Computed values

According to r2SCAN, WNa3O4Cl [P4/nmm] has an elastic modulus c11 of 79.2 GPa, an elastic modulus c12 of 21.4 GPa, an elastic modulus c13 of 22.2 GPa, an elastic modulus c33 of 70.2 GPa, an elastic modulus c44 of 21.3 GPa and an elastic modulus c66 of 24.4 GPa.

At the r2SCAN level, ScCu5S4 [Immm] shows a nearest-neighbour Cu–S distance of 2.28 angstrom and a nearest-neighbour Sc–S distance of 2.62 angstrom.

According to r²SCAN+rVV10, FeBa2Se3 [Pnma] has a net magnetization of 0.00 Bohr magnetons per atom.

At the r2SCAN level, SnGa4Cu3La2 [P-4m2] shows a real part of the relative permittivity at 633 nm of -0.04 and an ε″(633 nm) of 22.

At the r2SCAN level, Ga3AgY3 [C2/m] shows a theoretical bandgap energy of 0.00 eV.

According to r²SCAN+rVV10, MgSc2Te4 [Fd-3m] has an electric field gradient Vzz at Mg of 0.00 ×10²¹ V/m², an electric field gradient Vzz at Sc of 0.51 ×10²¹ V/m², an EFG asymmetry parameter η at the Sc site of 0.00, a modulus of the scandium nuclear quadrupole coupling e²Qq/h of 2.74 MHz, a highest Sc NQR frequency of 0.586 MHz and an electric field gradient Vzz at Te of 6.00 ×10²¹ V/m².

According to r2SCAN, Ca6P2NS [P2_1/c] has a nearest-neighbour Ca–N distance of 2.41 angstrom, a nearest-neighbour Ca–S distance of 2.73 angstrom and a nearest-neighbour Ca–P distance of 2.88 angstrom.

At the r²SCAN+rVV10 level, C12H16Cl2CuN4O4 [P2_1/c] shows a saturation magnetization of 0.030 T.

According to r²SCAN+rVV10, C12H8CuN6O7 [C2/c] has an electric field gradient Vzz at Cu of -10.6 ×10²¹ V/m², an EFG asymmetry parameter η at the Cu site of 0.33, a modulus of the copper nuclear quadrupole coupling e²Qq/h of 56.1 MHz and a highest Cu NQR frequency of 28.6 MHz.

According to r2SCAN, PbAgLi2 [F-43m] has an elastic modulus c11 of 53.0 GPa, an elastic modulus c12 of 41.0 GPa and an elastic modulus c44 of 37.3 GPa.

At the r2SCAN level, Zn2NiCo [P4/mmm] shows an intensity reflection coefficient at 450 nm of 45 %, an intensity reflection coefficient at 550 nm of 54 %, an intensity reflection coefficient at 633 nm of 57 % and an intensity reflection coefficient at 650 nm of 56 %.

At the r2SCAN level, double perovskite IrLuBa2O6 shows a bare plasma frequency ωpl of 1.83 eV, an rms band velocity at the Fermi level of 2.40 ×10⁵ m/s, a ρ·λ of 38.0 ×10⁻¹⁶ Ω m² and a degree of spin polarization of the current of -100 %.

According to r2SCAN, W3ThCs2O12 [R-3m] has an occupation n_5p per Cs atom of 6.0, a normalized first moment of the occupied Cs 5p projected density of states about the VBM of -6.81 eV, an occupation n_6d per Th atom of 1.4, a normalized first moment of the occupied Th 6d projected density of states about the VBM of -2.86 eV, an occupation n_5f per Th atom of 0.7 and a normalized first moment of the occupied Th 5f projected density of states about the VBM of -1.73 eV.

According to r²SCAN+rVV10 shifted to the HSE06 gap, CdKGeP2 [P-1] has a refractive index (589 nm, nearly ⊥ bc plane) of 3.07, a refractive index at 589 nm at 16° to the c axis of 3.48 and a 589 nm refractive index along an indicatrix axis inclined at 4° to b of 3.57.

According to r2SCAN, ZnPdZr4 [I422] has a D(EF) of 0.97 per eV per atom.

At the r²SCAN+rVV10 level, PaAc2Rb2Se6 [C2/m] shows a conduction-band density-of-states effective mass of 4.9 m0, a Nc at 300 K of 2.7e+20 per cm³, a splitting between the lowest CB and the next like-spin CB of 0.00 eV, a spin splitting between the conduction band edges of 0.19 eV, a valence-band density-of-states effective mass of 14 m0 and a hole effective density of states (Nv) at 300 K of 1.3e+21 per cm³.